Within HSE, Cu2Ta3TiV6 (R3m) is found to have a computed band gap of 0.00 eV. sodium tin bromide (NaSnBr3) (Cmc21) was studied in HISS, where its computed band gap equals 3.25 eV. The (110) surface of TaRu3Si2 (P4/mmm) (8.2 Å film) was studied in HSE, where its computed band gap equals 0.00 eV. the Cu2NiSr (11-20) surface (R3m) (d_slab = 6.2 Å) was studied in HSE, where its computed band gap equals 0.00 eV. NTiZr (Pmn21) was studied in GGA-PBEsol, where its computed band gap equals 0.00 eV. Within optPBE-vdW, the Ni6PdPt2 (100) surface (P42/mnm) (d_slab = 3.8 Å) is found to have a computed band gap of 0.00 eV. Within HSE, a (11-20) surface slab of C2Ta2V (film thickness ~9 Å, plane indexed on the ordered lattice) is found to have a computed band gap of 0.00 eV. Cd4Hg2MgTe8Zn (P1) was studied in r²SCANh, where its computed band gap equals 1.34 eV. Within vdW-DF, the Mg4Pt2Y (001) surface (P42/mnm) (d_slab = 6.7 Å) is found to have a computed band gap of 0.00 eV. Within MS-B86bl, the MnTa2 (001) surface (I4/mmm) (d_slab = 9.7 Å) is found to have a computed band gap of 0.00 eV. Pb2SnSTe2 (Cm) was studied in HSE, where its computed band gap equals 0.95 eV. Within HISS, GeInN2Zr4 (P-6m2) is found to have a computed band gap of 0.00 eV.